Compound & Space group & Case & Theory & Result \\
\hline
ordered CdS₀.₅Se₀.₅ & R3̄m, #166 & +4.5% shear strain between [1-100] and [11-20] & DFT (r2SCAN) & strain energy per atom 4.929 meV/atom; tangential stress 1.603 GPa \\
Pb₇SSe₅Te & R3m, #160 & -1.5% uniaxial strain along [0001] & GFN1-xTB (tight binding) & strain energy per atom 0.534 meV/atom; longitudinal stress in uniaxial tension (+) or compression (−) -0.423 GPa \\